DFT results

Q: What does r²SCAN+rVV10 give for a surface N atom (bonded to 5 Ta, and to Hf of the adsorbate; 0.5 Å below the adsorbate-free surface's top heavy atom) beside intact adsorbed HfCl4 on clean, distorted cubic TaN(100) surface (at a coverage of 0.65/nm²) (remark: the thin slab distorts; the surface is metastable, as it has a lower form)?
A: The shortest bond length N-Ta is 2.17 Å, the longest bond length N-Ta is 2.30 Å and the bond length N-Hf (to the adsorbate) is 2.07 Å.